formula  case  functional  remark  result
the reaction HCOOH* → COOH* + H* on Ru(0001) precovered with 11.8 O per nm²  1.02 nm² cell  harmonic transition-state theory on r2SCAN+rVV10//rev-vdW-DF2  the same calculation in rev-vdW-DF2 missed its lab check on clean surfaces' barriers  decadic logarithm of the forward rate coefficient in s⁻¹ at 200 °C 1.1; decadic logarithm of the forward rate coefficient in s⁻¹ at 300 °C 2.9; decadic logarithm of the forward rate coefficient in s⁻¹ at 400 °C 4.2; log10 kb (s⁻¹ per site, unit coverages) at 300 °C 4.9; log10(reaction probability per collision from the gas) at 300 °C, site blocking by the layer ignored -6.4
elementary reaction SiO* → O* + Si* on the Si-terminated (011) surface of IrSi in the b < a < c axis setting  -  harmonic transition-state theory on RPBE//rev-vdW-DF2  -  decadic logarithm of the forward rate coefficient in s⁻¹ at 200 °C -5.2; decadic logarithm of the forward rate coefficient in s⁻¹ at 300 °C -2.1; decadic logarithm of the forward rate coefficient in s⁻¹ at 400 °C 0.1; log10 kb (s⁻¹ per site, unit coverages) at 300 °C 8.5; log10 of the reaction probability per incident gas molecule at 300 °C 0.0